First-principles data

Compound & Space group & Theory & Calculated band gap [eV] \\
\hline
Ni₈Ge₂As & Immm & r2SCAN meta-GGA & 0.00 \\
Ta₆Nb & R3̄ & r2SCAN meta-GGA & 0.00 \\
Li₄Ni₃Mn₃Te₂O₁₆ & Cm & r2SCAN+U & 0.61 \\
Pd₃Te₂ & P2₁/m & HSE06 hybrid DFT & 0.00 \\